DFT results

amorphous As29Si16Sb12Te43 was studied in r2SCAN with HSE06's shift (remark: a learned potential made the glass), where its index of refraction at 1550 nm equals 3.789.
Within r2SCAN+rVV10, amorphous Hf58Al25Ta17 oxide (remark: a learned potential made the glass) is found to have a mass density of 8.055 g cm⁻³, a Young's modulus of 144 GPa, an average cation coordination of 5.93, an average distance between bonded atoms of 2.034 angstrom and a formation energy relative to the pure elements of -3.47 eV atom⁻¹.
non-crystalline Ge-Se-Te-S (28 at.% Se, 21 at.% Te and 19 at.% S, balance Ge) was studied in r2SCAN with HSE06's shift (remark: a learned potential made the glass; this method failed a lab check: Tauc gap, between like materials), where its theoretical E_Tauc equals 1.16 eV.
amorphous As19Ge8Se51.1Te21.9 was studied in r2SCAN+D3 (remark: a learned potential made the glass), where its energy of formation (E_form) equals -0.0199 eV atom⁻¹.